Calculated properties

[r²SCAN, from the Fermi surface] Pb5Hg2Pd4Se5 in P4/mmm: mean plasma frequency = 2.23 eV
[r²SCAN, from the Fermi surface] ThPd in Pnma: mean plasma frequency = 3.51 eV
[r²SCAN+rVV10, from the Fermi surface] ZrTiAs in I4/mmm: mean plasma frequency = 3.53 eV
[r²SCAN, from the Fermi surface] Nb2NCl2 in R-3m: mean plasma frequency = 3.42 eV